DFT results

We ran r2SCAN+rVV10 on SiH2I2 adsorbed on the hydroxylated monoclinic ZrO2 (-111) surface (4.5 bridging OH/nm²) (0.75 intact molecules per nm²) (remark: at best metastable, as a reacted form is lower in r2SCAN+rVV10; a bond of the surface opens) and found that its shortest bond from adsorbate I to surface Zr is 3.25 Å, its shortest bond from adsorbate H to surface Zr is 2.21 Å, its shortest bond from adsorbate Si to surface O is 1.78 Å, its shortest hydrogen bond (O-H···I, from the surface's H to the acceptor) is 2.59 Å, its largest change in I-Si bond length on adsorption is 0.361 Å and its largest change in Si-H bond length on adsorption is 0.089 Å.

We ran r2SCAN meta-GGA on Al on Mo's site paired with one Mo vacancy in monoclinic Al8Mo3 (space group C2/m) (beta = 101°) (remark: not checked against measurements; a lower path may exist; uses lower magnetic states in which it wasn't relaxed) and found that its migration volume (along b) is 3.6 Å³, its Vineyard attempt frequency (along b) is 660 THz and its magnitude of the saddle's imaginary frequency (along b) is 2.8 THz.

We ran r2SCAN + T-matrix and Boltzmann transport on a Gd atom occupying a Si lattice site in 4H-CSi (4H structure, k site of the Si sublattice, defect charge -1, phonon-carrier scattering excluded, isotropic average) (remark: this method missed its lab check on dopants that give free carriers; the defect's scattering is probably a little low) and found that its lattice thermal conductivity at 300 K (1e17 defects/cm³) is 425 W/(m K), its lattice thermal conductivity at 300 K (1e18 defects/cm³) is 399 W/(m K), its lattice thermal conductivity at 300 K (1e19 defects/cm³) is 298 W/(m K) and its lattice thermal conductivity at 300 K (1e20 defects/cm³) is 132 W/(m K).

We ran ωB97M-V//ωB97X-D3(BJ) on gaseous TeMe(NCO) (name: (isocyanato)(methyl)tellurium) and found that its change in the cation's energy on relaxing from the neutral's geometry is -0.13 eV and its change in the anion's energy on relaxing from the neutral's geometry is -1.19 eV.

We ran HSE06 on r2SCAN geometries on InGaZnO4 (R3m) with Hf on 25% of the Ga sites (3.1×10²¹ cm⁻³) (crystal with Ga and Zn in separate layers, periodic array of neutral dopants, at the undoped r2SCAN lattice, no spin-orbit coupling) (remark: not checked against measurements; the Fermi level is uncertain) and found that its Fermi level above the conduction band edge is 2.042 eV.

We ran PBE0-D3(BJ)//ωB97X-D3(BJ) on the dissociative attachment of a free electron to IrOBr3 (gas phase, products IrOBr2⁻ and Br) (remark: not checked against measurements) and found that its thermochemical threshold energy at 0 K is -1.00 eV.

We ran rev-vdW-DF2 on CO2 adsorbed on CO-precovered Rh(111) with 9.9 CO per nm² (A = 1.01 nm²) (remark: this method missed its lab check on clean surfaces) and found that its adsorption energy (negative if bound) is -0.25 eV and its change in adsorption energy from the clean surface (positive if weaker) is -0.07 eV.

We ran ωB97M-V/C-PCM//B3LYP-D4 with no outer waters and a literature proton hydration energy on the loss of H⁺ from [Ru(NH2OH)(H2O)5]²⁺ to form [Ru(NH2OH)(OH)(H2O)4]⁺ in aqueous solution (ligand, in any protonation state: hydroxylamine) (remark: the same calculation in ωB97M-V/SMD missed its lab check) and found that its pKa at 25 °C is 4.6.